* ErPd2Sn [Fm-3m], (110) surface, 4.7 Å film: PBEsol+DMFT largest persistent d-electron local moment in the paramagnet 0.012 Bohr magnetons, highest instantaneous on-site magnetic moment of the d electrons 0.708 Bohr magnetons, mass enhancement m*/m 1.009